{"compound": "a-La20Al20O60", "system": "Y_La, site average, E_F = 0 at the VBM, chemical potentials from bulk hcp Y and dhcp La", "method": "r2SCAN", "remark": "the same calculation in HSE06 failed its lab check; a learned potential made the glass", "defect formation energy E_f in the +1 charge state [eV]": -0.29, "defect formation energy E_f in the 0 charge state [eV]": -0.09, "defect formation energy E_f in the -1 charge state [eV]": 3.94}
{"compound": "amorphous 54HfO2-24TiO2-22ZrO2 (mol%)", "method": "r2SCAN+rVV10", "remark": "a learned potential made the glass; this method failed its lab check; its conductivities tend to be low", "AF thermal conductivity at 600 K [W m⁻¹ K⁻¹]": 1.08}
{"compound": "amorphous Zr74Ir26", "method": "r2SCAN", "remark": "a learned potential made the glass; this method failed its lab check", "thermal conductivity κ at 600 K [W m⁻¹ K⁻¹]": 9.77}
{"compound": "a-As45In15Se40", "method": "r2SCAN", "remark": "a learned potential made the glass", "total dielectric constant (electronic + ionic)": 17.176}
{"compound": "amorphous 43.9Al2O3-56.1HfO2 (mol%)", "method": "r2SCAN+rVV10", "remark": "a learned potential made the glass", "mass density [g cm⁻³]": 6.095, "E [GPa]": 157.567, "average cation coordination": 5.282, "bond length averaged over all bonds [Å]": 1.946, "formation energy [eV atom⁻¹]": -3.431}
{"compound": "amorphous Ti78Hf16Zr6 oxide", "method": "r2SCAN with HSE06's shift", "remark": "a learned potential made the glass", "calculated Tauc gap [eV]": 4.032, "optical constant n at 633 nm": 2.374}
{"compound": "amorphous 95Ta2O5-5Al2O3 (mol%)", "method": "r2SCAN+rVV10", "remark": "a learned potential made the glass", "Cahill-Watson-Pohl minimum thermal conductivity at T = 300 K [W m⁻¹ K⁻¹]": 0.76, "Cahill–Pohl κ_min(T → ∞) [W m⁻¹ K⁻¹]": 0.81, "longitudinal speed of sound [km/s]": 4.04, "transverse sound velocity [km/s]": 2.22}
{"compound": "amorphous Si58Al42 oxynitride with 28% N", "method": "r2SCAN with HSE06's shift", "remark": "a learned potential made the glass", "calculated Tauc gap [eV]": 5.597, "optical constant n at 633 nm": 1.722}